First-principles data

F on O's site in amorphous In-Ga oxide (In:Ga = 3:1), at an O site originally bonded to Ga at 1.95 Å, In at 2.14 Å, In at 2.26 Å, In at 2.45 Å by DD-PBE0 (remark: a learned potential made the glass; not checked against measurements; one site in one model; includes a lasting rearrangement of the glass) => (+/-) transition level below the conduction band -1.36 eV
P on the Co site at the Σ11 (113)[1-10] symmetric tilt grain boundary of fluorite-structured CoSi2, solute coverage 1.07 atoms/nm² by DFT (PBEsol) (remark: not checked against measurements) => ΔE_seg, most stable site, referenced to the like site in bulk CoSi2 (negative for binding) -0.28 eV
pristine Ru(0001), reaction Ti(NMe2)4 → Ti(NMe2)3* + NMe2* (Ti(NMe2)4 = tetrakis(dimethylamido)titanium) at a full inhibitor layer of acetic acid (bound by AcOH → C2H3O2* + ½ H2; 7.6 per nm²), surface cell area 1.57 nm², p = 10 Pa by transition-state theory on rev-vdW-DF2//r²SCAN+rVV10 (remark: not checked against measurements; from a constrained structure, not a true saddle; its electronic state is in doubt; the inhibitors move aside, over an unknown barrier; with estimated vibrations) => common logarithm of the forward reaction rate coefficient (per second, from the adsorbed state) at 250 °C -55.3
Si0.5Ge0.5(100)(2×1) surface with one hydrogen atom bonded to each end of every dimer, N atom (bonded to 3 C; one of 2 alike) of intact adsorbed 1,3-dimethylimidazol-2-ylidene, adsorption density 0.82 nm⁻² by HSE06 ΔSCF on r²SCAN+rVV10 geometries (remark: not checked against measurements; one random arrangement of the alloy; at best metastable, as a reacted form is lower; a bond of the surface opens; less sure, as electrons probably drifted into a level that the hole pulls down) => core-level N 1s binding-energy shift (relative to N bonded to 3 C in gaseous IMe) 0.80 eV
cation-codoped polar orthorhombic ZrO2 containing Al (6.25% of cation sites) and Ta (6.25% of cation sites), Zr28Al2Ta2O64 SQS (one configuration), (001) film, in-plane strain -2% biaxial, single domain, long axis labelled 1, polarization axis labelled 3 with its sense taken from the fluorite parent by r²SCAN+rVV10 (remark: not checked against measurements) => stiffness coefficient C44 88 GPa, stiffness coefficient C55 91 GPa, stiffness coefficient C66 119 GPa
a-InGaZnO (In:Ga:Zn = 5:1:6), O atom (bonded to 1 In and 3 Zn; 3.99 Å from the defect) at interstitial H (charge -1; as a hydroxyl; nearest metals Zn at 2.5 Å, In at 2.6 Å, In at 2.6 Å, Ga at 2.7 Å and Zn at 2.9 Å) by DFT (r2SCAN) (remark: such values missed their lab check; a learned potential made the glass; it may ionize in a larger cell; metals trap two of the electrons, and in HSE06 such forms are almost never as stable as charge +1) => ¹⁷O QCC (C_Q) -2.10 MHz, EFG asymmetry parameter η 0.81
substrate-free HfO2 film 5 cation layers thick, cut parallel to the (101) plane of the monoclinic P21/c crystal, zero adsorbate coverage by LDA on r²SCAN+rVV10 geometries (remark: not checked against measurements) => surface energy γ (mean of both faces) 2.02 J/m2, energy measured from that of the bulk P21/c monoclinic structure 1032.2 meV per cation, vacuum-level difference ΔE_vac between the two sides (absolute value) 0.67 eV
an isolated pair of neutral C and O atoms, lowest electronic state found, relative to the separate atoms by scalar-relativistic CCSD(T) (remark: not checked against measurements) => energy relative to the separated atoms at R = 0.6 Å 63.53 eV, energy relative to the separated atoms at R = 0.7 Å 24.43 eV, energy relative to the separated atoms at R = 0.8 Å 4.407 eV, energy relative to the separated atoms at R = 0.9 Å -5.346 eV, energy relative to the separated atoms at R = 1 Å -9.598 eV
amorphous Ta2N with one Ta atom replaced by Ti, site average by DFT (r2SCAN) (remark: not checked against measurements; a learned potential made the glass) => ΔE_sub, reference: bulk Ti, bulk Ta -0.99 eV
BH2OH adsorbed on the W(110) surface by RPBE//rev-vdW-DF2 (remark: the same calculation in rev-vdW-DF2 missed its lab check on binding energies) => harmonic Gibbs free energy of adsorption at 10 Pa and 200 °C -0.36 eV, harmonic Gibbs free energy of adsorption at 10 Pa and 300 °C -0.09 eV, harmonic Gibbs free energy of adsorption at 10 Pa and 400 °C 0.18 eV
gas-phase electron-impact dissociative ionization TiCl(NH3) + e⁻ → Cl⁺ + Ti(NH3) + 2e⁻ by PBE0-D3(BJ)//ωB97X-D3(BJ) (remark: not checked against measurements; a ground state's spin is unsure) => thermochemical reaction threshold ΔE(0 K) 18.00 eV
Si (Fd-3m), cleavage through a sheet of Ti on Si sites in the (111) plane, 1.95 Ti per nm² or 1 per 4 primitive cells of the plane, neutral cell, cut between atomic planes 2.36 Å apart by PBEsol on rescaled r²SCAN geometries (remark: not checked against measurements; may be of another magnetic state; may depend on the slab's thickness; less certain, as the guest may lift the face's reconstruction) => E_seg per Ti atom (bulk → relaxed cleavage surface, negative values weaken cohesion) -2.24 eV, relative change in relaxed work of separation with respect to the pure crystal -24.8 %, Griffith work of fracture after relaxation (both fracture surfaces together) 2.13 J/m2
gas-phase dissociation W(tBu)Cl5 → WCl5 + tBu by ωB97M-V//ωB97X-D3(BJ) (remark: not checked against measurements) => bond dissociation energy (BDE) at 0 K 0.46 eV
dissociation of adsorbed Al(CH3)2F into adsorbed Al(CH3)2 and F on the Al/Ni-terminated NiAl(110) surface by RPBE//rev-vdW-DF2 => activation barrier relative to the adsorbed reactant 0.50 eV, apparent activation energy relative to the gas-phase reactant 0.01 eV
α-quartz silicon dioxide (P3221, no. 154), interstitial Cu neighboring N substituting for O, charge +2, spin 1, about C1 symmetry, nucleus: O with 2 Si at 1.63 to 1.67 Å, 3.46 Å from the atom with the most spin by hybrid DFT (HSE06) => ¹⁷O A_iso -9.30 MHz, ¹⁷O anisotropic hfi parameter (A∥ − a)/2 -2.27 MHz, atomic spin population (Voronoi partitioning) 0.021 electrons, PAW-sphere s spin population of the atom 0.002 electrons, p-orbital spin population in the atom's PAW sphere 0.019 electrons
a-InGaZnO (In:Ga:Zn = 1:3:2), O atom (neighbours Ga at 1.86 Å (which has 5 O), Ga at 1.87 Å (4 O), In at 2.18 Å (5 O)), quenched, defect-free, sample ID 3, 1 eV broadening applied, energy calibrant: measured ZnO peak by r²SCAN with half a core hole (remark: not checked against measurements; a learned potential made the glass) => O K-edge absorption cross section at the 1st of 4 peaks 1.01 Mb, oxygen K-edge photoabsorption cross section at peak 2 of 4 0.84 Mb, O K-edge absorption cross section at the 3rd of 4 peaks 0.79 Mb, O K-edge XAS peak cross-section (peak 4 of 4) 0.43 Mb